Simulation summary

Crystal & Space group & System & Theory & Remark & Result & experimental value \\
\hline
Mg2AlBiO6 & R3 & - & PBEsol & - & ε$_{s}$ 12 & - \\
Au$_{6}$LiAg & No. 65 & ε_[010] = -0.75%, uniaxial & MACE-MPA-0 (machine-learned potential) & without LO-TO splitting & highest phonon wavenumber at q = 0 (without LO–TO splitting) 249 1/cm & - \\
Co$_{4}$Pt & No. 71 & in the unit cell of Co$_{4}$Ni & PET-OMat-S (machine-learned potential) & - & lowest Γ-point phonon frequency excluding acoustic modes (imaginary reported as negative) 122.7 1/cm & - \\
Ba$_{3}$Mg$_{2}$As$_{4}$ & No. 12 & - & PET-MAD-S 1.6 (machine-learned potential) & - & compression modulus 40 GPa & - \\
ordered Cd$_{0.5}$Hg$_{0.25}$Zn$_{0.25}$Se$_{0.75}$S$_{0.25}$ & No. 25 & (001)-plane biaxial strain: -1.2% & SCAN+rVV10 & - & V/N 26 Å³ per atom & - \\
Li2CS3 & P21/m & - & r²SCAN+D3(BJ) & - & V/N 19 Å³ per atom & - \\
Mg$_{2}$ZnN$_{2}$ & No. 139 & ε_[100] = -1%, uniaxial & TM & - & V/N 12 Å³ per atom & - \\
CrNi5 & Cmmm & on the lattice of WNi5 & vdW-DF-C09 & - & mean density of states in a window of roughly ±0.2 eV centred on E$_{F}$ 1.679 states/eV per atom; spin polarisation in the vicinity of the Fermi level 39.73 %; maximum site-projected spin moment 1.764 μ_B & - \\
Fe3PtCo2 & Cmmm & - & optB88-vdW & - & net magnetic moment μ 1.9 μB/atom & - \\
Sr3Hg2Mg2P4 & P-3m1 & - & LDA & - & formation energy per atom -0.8 eV/atom & - \\
YPb$_{2}$ & No. 11 & - & HSE06 & - & calculated electronic band gap 0.0 eV & - \\
BiSb & R3m & - & LDA & doubtful: it includes the strain energy of another functional's geometry & ΔE$_{mix}$ vs. R$\bar{3}$m Bi and R$\bar{3}$m Sb -2.895 meV atom⁻¹ & - \\
KPd$_{2}$P$_{2}$ & No. 139 & - & HSE06 & - & formation energy per atom -0.5 eV/atom & - \\
CuCdInS$_{3}$ & No. 8 & - & HSE06 & - & V/N 23 Å³ per atom & - \\
Na2SnGeI6 & R3 & - & HISS & doubtful: this method may have relaxed the cell to another structure than the given one; without LO-TO splitting & highest phonon wavenumber at q = 0 (without LO–TO splitting) 172 1/cm & - \\
ThNI & No. 129 & - & rVV10 & - & formation energy per atom -2.0 eV/atom & - \\
Lu3Sc3TaO12 & R3 & - & r2SCAN & - & V/N 12 Å³ per atom & - \\
PdAl$_{2}$F$_{6}$ & No. 225 & in the unit cell of PdTl$_{2}$F$_{6}$ & r2SCAN & without LO-TO splitting & highest phonon wavenumber at q = 0 (without LO–TO splitting) 584 1/cm & - \\
Ba$_{2}$CuZn & No. 160 & - & r²SCAN+D3(BJ) & - & lowest Γ-point phonon frequency excluding acoustic modes (imaginary reported as negative) 36.50 1/cm & - \\
Mg$_{3}$Pt$_{2}$Ag & No. 123 & - & SevenNet-l3i5 (machine-learned potential) & - & lowest Γ-point phonon frequency excluding acoustic modes (imaginary reported as negative) 60.96 1/cm & - \\
S & No. 154 & - & PET-OMat-S+D3(BJ) (machine-learned potential) & doubtful: it relaxed to a cell whose proportions differ from the given one's by over 8% & lowest Γ-point phonon frequency excluding acoustic modes (imaginary reported as negative) 34.06 1/cm & - \\
Ga3AlAs4 & R3m & on the lattice of Ga3AlP4 & r2SCAN & - & calculated direct gap E$_{g}$,dir 1.854 eV & Ga0.75Al0.25As (alloy, F-43m): band gap = 1.81 eV (film, 300 K, direct, reflectivity) \\
rock-salt CaO & No. 225 & - & HSE06+BSE & - & E$_{B}$ of the lowest-lying direct exciton 0.474 eV; energy of the lowest optically active exciton 5.157 eV; n at 589 nm including e–h interaction 2.011 & refractive index = 1.83 (cubic, at 589 nm, light microscopy) \\
RbKLiBi & No. 11 & - & HSE06 & - & calculated electronic band gap 0.8 eV & - \\
MgRh$_{2}$Si & No. 123 & - & PBEsol & - & formation energy per atom -0.8 eV/atom & - \\
Ca$_{2}$ZnO$_{3}$ & No. 71 & in the unit cell of Sr$_{2}$ZnO$_{3}$ & HSE06 & - & average nearest-neighbour interatomic distance 2.153 Å; mean Ca-site bond distance (CN = 7) 2.608 Å & - \\
MgAl2Se4 & I-42m & - & PET-OMAD-S (machine-learned potential) & - & VRH shear modulus G 18.37 GPa; Young's modulus E in the Hill approximation 47.51 GPa; single-crystal elastic constant C11 59.01 GPa; single-crystal elastic constant C12 44.48 GPa; single-crystal elastic constant C13 23.99 GPa; single-crystal elastic constant C33 49.47 GPa & - \\
CaSiTeO$_{6}$ & No. 188 & ε_[0001] = +3%, uniaxial & HSE06 & - & calculated electronic band gap 5.4 eV & - \\
Au$_{2}$SiTe$_{3}$ & No. 36 & - & r²SCAN+D3(BJ) & - & V/N 30 Å³ per atom & - \\
NbS & No. 221 & - & optB88-vdW & - & calculated electronic band gap 0.0 eV & - \\
Mg$_{2}$Zn$_{5}$STe$_{6}$ & No. 160 & - & PBEsol & doubtful & mean electronic dielectric constant ε$_{∞}$ 7.779; direction-averaged lattice contribution to the thermal conductivity at room temperature 2.932 W/(m·K); 300 K lattice thermal conductivity (LTC) transverse to the c axis 3.112 W/(m·K); κ$_{L}$ along the c axis at room temperature 2.571 W/(m·K); Tr(κ$_{L}$)/3 at room temperature with zero isotopic mass variance 2.982 W/(m·K); polarization-averaged long-wavelength refractive index 2.789 & - \\
CaPtTe & No. 109 & - & r2SCAN & - & mean density of states in a window of roughly ±0.2 eV centred on E$_{F}$ 0.283 states/eV per atom & - \\